We ran r²SCAN on orthorhombic ZrIrGa4 in Cmcm, orthorhombic and found that its colour CIELAB (L*) is 80, its colour CIELAB (a*) is 1, its colour CIELAB (b*) is 0.00 and its colour CIELAB (C*) is 1.

When hexagonal Rb3Ru2Cl9 in P63/mmc, hexagonal is calculated with r2SCAN+rVV10, the hole mass (in the ab plane) is 6.2 m_e and the hole mass (along c) is 4.3 m_e.

When orthorhombic Sr3Pt4Sb4 in Immm, orthorhombic is calculated with r2SCAN+rVV10, the unscreened plasma energy of free electrons is 3.41 eV, the least unscreened plasma energy over polarisations is 2.26 eV, the lowest plasmon is 12.89 eV, the plasmonic quality −ε1/ε2 at 633 nm is 0.34, the sunlight absorbed by an opaque piece is 47 % and the daylight through a 10 nm film is 43 %.

We ran r2SCAN+rVV10 on monoclinic C5H4N2O7U in P21/c, monoclinic and found that its hole mass (at 19° from the normal to the bc plane) is 11 m_e, its hole mass (along b) is 15 m_e and its hole mass (at 19° from c) is 19 m_e.